Computed values

rev-vdW-DF2 predicts that atomic H adsorbed on Si-terminated tetragonal MoSi2(112) precovered with 7.3 O per nm² (1.24 nm² cell) (remark: the surface itself rearranges; the layer rearranges into a lower form than its reference; the layer has a lower arrangement that the search missed; may include a further rebuilding of the surface) has a Bader net charge Q_ads of -0.62 e, a work-function difference between the surface with and without the adsorbate of -0.10 eV and a highest-frequency harmonic mode of the adsorbate of 1975 cm⁻¹. rev-vdW-DF2 gives Ru(chd)(CO)2 adsorbed on Ru(10-15) (chd: 1,3-cyclohexadiene) (remark: some starts fell apart, so it may be short-lived) a Bader net charge Q_ads of -0.90 e, a Δφ on adsorption at 1.69 nm² per adsorbate of -0.21 eV and a highest-frequency harmonic mode of the adsorbate of 3058 cm⁻¹. r2SCAN+rVV10 gives Si2Cl6 adsorbed on a freestanding graphene sheet (coverage 0.77 × 10¹⁴ cm⁻², molecular state) a sum of the net atomic Bader charges over the adsorbate of 0.00 e and a ΔΦ_ads of 0.03 eV. r2SCAN+rVV10 predicts that HNMe2 adsorbed on Ge(100)-(2×1), with one H on each dimer atom (coverage 0.78 × 10¹⁴ cm⁻², molecular state) has a sum of the net atomic Bader charges over the adsorbate of 0.00 e and a vacuum energy level shift on adsorption of -0.28 eV. r2SCAN+rVV10 gives AlMe2(OiPr) adsorbed on Si(100)-(2×1), with one H on each dimer atom (coverage 0.85 × 10¹⁴ cm⁻², molecular state) (remark: at best metastable, as a reacted form is lower in r2SCAN+rVV10) a sum of the net atomic Bader charges over the adsorbate of 0.00 e and a vacuum energy level shift on adsorption of 0.25 eV. rev-vdW-DF2 gives CH2 on Al-terminated Al3Ti(110) a Bader net charge Q_ads of -1.49 e, a Δφ on adsorption at 1.4 nm² per adsorbate of -0.09 eV and a highest-frequency harmonic mode of the adsorbate of 2978 cm⁻¹. rev-vdW-DF2 predicts that CH3N on Si-terminated NiSi2(111) has a Bader net charge Q_ads of -1.26 e, a Δφ on adsorption at 1.15 nm² per adsorbate of -0.32 eV and a highest-frequency harmonic mode of the adsorbate of 2989 cm⁻¹. r2SCAN+rVV10 predicts that TiF4 adsorbate on the (101) surface of α-cristobalite SiO2 with a single silanol coverage of 4.9 per nm² (coverage 0.61 × 10¹⁴ cm⁻², molecular state) has a sum of the net atomic Bader charges over the adsorbate of -0.08 e and a vacuum energy level shift on adsorption of 0.46 eV. rev-vdW-DF2 predicts that ScBr(ads) on (Al,Sc)-terminated Al3Sc(111) with N preadsorbed at 12.1 nm⁻² (slab area 1.16 × 10⁻¹⁴ cm² per cell) (remark: the surface itself rearranges; the layer rearranges into a higher form than its reference, and a lower one may exist; the layer has a lower arrangement that the search missed; may include a further rebuilding of the surface) has a Bader net charge Q_ads of 1.02 e, a work-function difference between the surface with and without the adsorbate of -0.31 eV and a highest-frequency harmonic mode of the adsorbate of 371 cm⁻¹. r2SCAN+rVV10 predicts that Mo(C6H6)2 on H-terminated Si0.5Ge0.5(100)-(2×1), with one H per dimer atom (coverage 0.82 × 10¹⁴ cm⁻², molecular state) (remark: the gap nearly closes, so it's sensitive to the cell and method; one random arrangement of the alloy) has a sum of the net atomic Bader charges over the adsorbate of 0.05 e and a vacuum energy level shift on adsorption of -0.45 eV. rev-vdW-DF2 gives the cyclo-CH(O)CHCH2CH2CHCH adsorption structure on Ir(211) a Bader net charge Q_ads of -0.49 e, a Δφ on adsorption at 1.09 nm² per adsorbate of -0.69 eV and a highest-frequency harmonic mode of the adsorbate of 3032 cm⁻¹. r2SCAN+rVV10 gives SiMe3(NHSiMe3) adsorbed on hydroxylated α-Al2O3(0001), with 15.3 bridging OH per nm² (coverage 0.73 × 10¹⁴ cm⁻², molecular state) a sum of the net atomic Bader charges over the adsorbate of -0.01 e and a vacuum energy level shift on adsorption of 0.24 eV.